DFT results

Crystal	Space group	Case	Theory	Result
KPbVO₄	Pnma, #62	(111) slab	GGA-PBEsol	γ_surf 0.33 J m⁻²
huanghoite (BaCe(CO₃)₂F)	-	-	r2SCAN+rVV10	compression modulus 83 GPa
LiGe₂N₃	Cmc2₁, #36	-	r²SCAN	ρ_calc 4.86 g/cm³; atomisation energy per atom 4.40 eV/atom
Zr₄TaC₅	I4/mmm, #139	-	r²SCAN	shear modulus of elasticity 190 GPa; Young's modulus 455 GPa